| compound | space group | case | functional | E_strain [meV per atom] | average in-plane stress (tensile positive) [GPa] |
|---|---|---|---|---|---|
| Si4Ge3Sn | Pm, #6 | ε_biax = -1.5% in the (100) plane | DFT (PBE) | 5.614 | -2.595 |